Computed values

- hexagonal YSi₂ in P6/mmm, no. 191, under uniaxial strain of +1.6% in the [0001] direction: HSE06 (remark: doubtful) ΔE vs. the undeformed cell 1.682 meV per atom